compound & space group & system & method & result & lab value \\
\hline
TcNa₄O₅ & I4, no. 79 & neutral O vacancy defect (Vac_O) (5-fold site), 30-atom host supercell, chemical potentials taken from the elemental phases & DFT-PBEsol & formation energy E_f 3.54 eV & - \\
Ge₆Sn₃SiC₆ & Pm, no. 6 & - & DFT-r2SCAN & mean bond length at the Si site for 3-fold coordination 1.955 Å; mean bond length at the Sn site for 3-fold coordination 2.213 Å & - \\
In₂ScYN₄ & P2₁/m, no. 11 & neutral N vacancy defect (Vac_N) (next to 2 In, 2 Sc and 2 Y), 32-site supercell & DFT-HSE06 & calculated largest Eg near the Fermi energy 0.386 eV; calculated energy gap between occupied and unoccupied states 0.000 eV & - \\
YSc3Rh4Te4 & P-43m & - & DFT-r2SCAN & average electron effective mass 0.38 m_0 & - \\
Mo₂W₃S₅Se₅ & Cm, no. 8 & two-dimensional crystal, 1-layer & MACE-MPA-0+D3(BJ) (machine-learned potential) & cleavage energy 0.51 J/m2 & - \\
PtRh & I4₁/amd, no. 141 & - & rev-vdW-DF2 & electronic DOS in a window of about ±0.2 eV centered on the Fermi energy 1.699 states/eV per atom; mean carrier speed at the Fermi energy 3.809 10⁵ m/s & - \\
silicon dioxide & P1, no. 1 & Mg at the Si position (Mg_Si) (site 2 of 4), substitution level 1/8 & DFT-PBEsol & calculated largest Eg near the Fermi energy 4.733 eV; calculated energy gap between occupied and unoccupied states 0.025 eV & undoped SiO2 (amorphous, fused silica): band gap 9.0 eV (298 K) \\
Al₄CdAs₂P₂S & Pm, no. 6 & - & PBEsol+D3(BJ) & average electron effective mass 0.32 m_0 & - \\